## HfCl4 (space group I-42m)
LDA results
lowest optical phonon at the zone centre (negative if imaginary): 71.15 cm⁻¹

## CCr2Ga2Y (space group P4/mmm)
r2SCAN results
lowest optical phonon at the zone centre (negative if imaginary): 136.2 cm⁻¹

## CrMoV2 (space group Fm-3m), +1.5% axial strain in the [110] direction
r2SCAN results
lowest optical phonon at the zone centre (negative if imaginary): 238.0 cm⁻¹

## CuGe3La3 (space group Imm2)
HSE06 results
lowest optical phonon at the zone centre (negative if imaginary): 56.54 cm⁻¹

## S2Se4SiSn2 (space group P3m1), keeping the Sn2GeS2Se4 lattice
r2SCAN+D3(BJ) results
lowest optical phonon at the zone centre (negative if imaginary): 18.86 cm⁻¹

## Cs2Ta2TeSSe4 (space group P1)
r2SCAN results
lowest optical phonon at the zone centre (negative if imaginary): 23.38 cm⁻¹

## CsF6LiPd (space group P312)
r2SCAN results
lowest optical phonon at the zone centre (negative if imaginary): 48.16 cm⁻¹

## Al2Cu3Ni (space group P-3m1)
EAM (force field) results
lowest optical phonon at the zone centre (negative if imaginary): 39.03 cm⁻¹